formula & symmetry & method & lattice vibrational free energy at 50 K [meV atom⁻¹] & lattice vibrational free energy at 100 K [meV atom⁻¹] & lattice vibrational free energy at 200 K [meV atom⁻¹] & lattice vibrational free energy at 298 K [meV atom⁻¹] & lattice vibrational free energy at 600 K [meV atom⁻¹] & lattice vibrational free energy at 1000 K [meV atom⁻¹] \\
\hline
Na2Ba2B10O17(OH)2 & #5 & r2SCAN & 124 & 123 & 117 & 106 & 46 & -80 \\
Mg3In2S6 & #146 & r2SCAN+rVV10 & 41 & 38 & 22 & -4 & -123 & -340 \\
MnIn2SnO6 & #146 & r2SCAN+U & 62 & 60 & 51 & 34 & -56 & -230 \\
TlCdCl3 & #62 & r2SCAN+rVV10 & 21 & 13 & -16 & -56 & -223 & -504 \\
Cd2(SO4)(OH)2 & #15 & r2SCAN & 119 & 117 & 107 & 90 & 9 & -148 \\
InSb-IV & #63 & r2SCAN+rVV10 & 14 & 5 & -29 & -75 & -261 & -567 \\
Sb2Te2Se & R3m & r2SCAN+rVV10 & 15 & 7 & -26 & -70 & -250 & -550 \\
Na2Ti3O7 & #11 & r2SCAN & 66 & 65 & 56 & 39 & -48 & -219 \\
SrCrTeO6 & #163 & r2SCAN & 71 & 70 & 61 & 45 & -39 & -204 \\
La2IrIn8 & #123 & r2SCAN & 18 & 10 & -19 & -60 & -231 & -517 \\
LiB6C & #38 & r2SCAN & 130 & 130 & 129 & 124 & 88 & -7 \\
W2N & P63/mmc & r2SCAN & 53 & 51 & 38 & 17 & -86 & -280 \\
K3(CO3)F & #167 & r2SCAN & 68 & 65 & 49 & 25 & -85 & -285 \\
YCu2 & Imma & r2SCAN & 24 & 19 & -4 & -39 & -189 & -447 \\
BaCaMgBi2 & #36 & r2SCAN+rVV10 & 20 & 12 & -16 & -57 & -225 & -508 \\
Ca2Mg5Si8O22(OH)2 & #12 & r2SCAN & 102 & 102 & 97 & 86 & 22 & -113 \\
Mn2PtSe6 & #12 & r2SCAN+rVV10 & 30 & 27 & 7 & -23 & -158 & -396 \\
Cd2ZnSe3 & #44 & r2SCAN+rVV10 & 23 & 17 & -9 & -45 & -202 & -470 \\
Mn2PS6 & #162 & r2SCAN+rVV10 & 50 & 48 & 39 & 20 & -77 & -264 \\
ScHfTaO6 & #102 & r2SCAN & 68 & 66 & 58 & 42 & -43 & -210 \\
YbBi2O4Br & #123 & r2SCAN & 46 & 43 & 27 & 2 & -115 & -328 \\
SrCu2(BO3)2 & #121 & r2SCAN & 89 & 87 & 77 & 60 & -23 & -184 \\
K2PtC2 & #164 & r2SCAN & 59 & 54 & 34 & 4 & -124 & -349 \\
Pb2PdCl6 & P21/c & r2SCAN+rVV10 & 25 & 18 & -8 & -45 & -203 & -471 \\
BaFe2(P2O7)2 & #15 & r2SCAN+U & 92 & 90 & 82 & 68 & -8 & -159 \\
NbS4 & #15 & r2SCAN+rVV10 & 48 & 46 & 32 & 10 & -98 & -299 \\
Ta3Ge & #86 & r2SCAN & 29 & 25 & 5 & -26 & -165 & -408 \\
LiVO(PO4) & Pnma & r2SCAN+U & 89 & 88 & 82 & 70 & 1 & -143 \\
HoVO3 & #62 & r2SCAN+U & 65 & 63 & 54 & 38 & -48 & -217 \\
Ga3AlSb4 & #215 & r2SCAN+rVV10 & 29 & 24 & 2 & -31 & -174 & -423 \\
Sr2RhO4 & #142 & r2SCAN & 52 & 50 & 37 & 16 & -87 & -281 \\
Rb2LiPO4 & #36 & r2SCAN & 72 & 69 & 55 & 34 & -66 & -252 \\